Task: estimate the DFT (r2SCAN) result for tetragonal Ru3Hf2Zr (space group P4/mmm, no. 123).
Answer: electronic density of states near the Fermi level (within about 0.2 eV) 0.203 states/eV per atom, Drude ħω_p (rms average over x, y and z) 4.335 eV, Drude ħω_p (ab-plane component) 4.376 eV, c-axis Drude plasma frequency 4.251 eV, ρ0λ averaged over transport directions 21.06 10⁻¹⁶ Ω m² and in-plane ρλ product 20.70 10⁻¹⁶ Ω m²